SnCdAsP (Cc) | r2SCAN+rVV10 | density 5.27 g/cm³ | energy above competing phases 2 meV/atom | cohesive energy 3.02 eV/atom
Zr4BN3 (Pm-3m), dilute Cu solute | r²SCAN | heat of solution of Cu 1.49 eV | heat of solution of Cu at saturation 1.67 eV | change of volume by one atom of Cu 6.9 Å³ | excess of the heat at saturation over that from the element 0.18 eV
ZrBa3O5 (I4/mcm) | HSE | calculated band gap 4.06 eV
wurtz-stannite CdAg2GeS4, (010) surface | r2SCAN+rVV10 | surface energy 0.33 J/m²
MoDyB4 (Pbam) | r2SCAN+rVV10 | elongation of the equilibrium shape 1.039 | flatness of the equilibrium shape 1.03 | share of the equilibrium shape on its main form of face 34 % | mean surface energy of the equilibrium shape 2.93 J/m² | formation energy of a 5 nm particle -0.465 eV per atom | sphericity of the equilibrium shape 0.94
SnPd3Sc2 (P-3m1) | r²SCAN | volume 17.6 Å³ per atom
SmNdTe3 (Pnma), (013) surface | r2SCAN+rVV10 | surface energy 0.63 J/m²
Si3As4 (P-43m) | HSE | calculated band gap 0.89 eV
BaMg6Zn4 (P-6m2), (10-10) surface | RPBE (remark: on the Ba side of (10−10), C next to Ba, H to Ba and Zn) | barrier to splitting gaseous CH4 in RPBE 1.43 eV | transition-state energy for splitting CH4 in RPBE 1.43 eV
Sb2Te2S (R-3m), start: HSE06 | GW (G0W0@HSE06) | calculated band gap 0.22 eV
In3PdMg6 (P21/m) | r²SCAN | volume 21.0 Å³ per atom
NiZr2As2 (P63/mmc), (11-28) surface, no spin | r2SCAN+rVV10 | surface energy 1.69 J/m²
W2Mo3Si3 (Ibam), (121) surface | r²SCAN | work function 4.55 eV
AgHgBr3 (P21/m) | r2SCAN+D4 | density 6.19 g/cm³ | energy above competing phases 44 meV/atom
Hf6IrN4 (Cmcm) | r²SCAN | formation energy -1.61 eV per atom
Sc4PS3 (Pm-3m) | r²SCAN | surface energy of the lowest termination of the easiest face 0.62 J/m² | work function of the lowest termination of the easiest face 2.66 eV
GaBe2Ti2 (P4/mbm) | r²SCAN | net magnetic moment 0.00 μB per atom
Zr3Cu2Tl2Se8 (C2/m) | r2SCAN+rVV10 | density 6.57 g/cm³ | energy above competing phases -4 meV/atom | cohesive energy 4.64 eV/atom
Zr2Pa (P6/mmm), (10-11) surface | r2SCAN+rVV10 | work function 3.94 eV
Dy2RhAl4Si2 (I4/mmm) | r²SCAN (remark: 4f moments left out) | net magnetic moment 0.00 μB per atom
Sn2AuPtBa (P4/nmm), (201) surface | r²SCAN | work function 3.49 eV
Ni2ZrCaAs2 (P-3m1) | RPA on RPBE's orbitals, for r2SCAN+rVV10's lowest face | surface energy by the RPA 1.37 J/m²
Sc4SeS2 (R-3m) | r2SCAN+rVV10 | density 3.91 g/cm³ | energy above competing phases 34 meV/atom | cohesive energy 5.43 eV/atom | states at Fermi level 0.45 per eV per atom
chalcopyrite ZnSnP2 (I-42d) | r²SCAN | electronic permittivity by r2SCAN 10.53 [lab value: electronic permittivity 8.08 (chalcopyrite, 300 K)]
Pt11AsS24 (R-3) | rev-vdW-DF2 | net magnetic moment 0.00 μB per atom
CuCoZr (Cmcm), (130) surface, no spin | r²SCAN | work function 4.00 eV
Zn8Cd8OSe7S8 (P1) | G0W0 with spin-orbit coupling | calculated band gap 1.85 eV
10H-ZnS (P63mc) | DD-RSH-CAM with spin-orbit coupling | calculated band gap 4.06 eV [lab value: ZnS (phase not stated): band gap 3.6 eV (300 K)]
Al10Ge2O19 (Cmc21) | HSE | net magnetic moment 0.00 μB per atom
Mn (I-43m), (110) surface | r²SCAN | adsorption energy of H by r2SCAN -0.79 eV | adsorption energy of Cl by r2SCAN -1.94 eV | adsorption energy of H less that of Cl by r2SCAN 1.15 eV
AlNi6V (P63/mmc) | r²SCAN | net magnetic moment 0.00 μB per atom
cadmium metagermanate ilmenite (R-3), (0001) surface, atoms: as cut, against: water | HSE06, as a correction to r2SCAN+rVV10 | ionisation energy by HSE06 4.80 eV | electron affinity by HSE06 1.36 eV